At the PBE0@PBE level, Ca2PbF6 (P-3m1) shows a calculated direct band gap of 7.094 eV.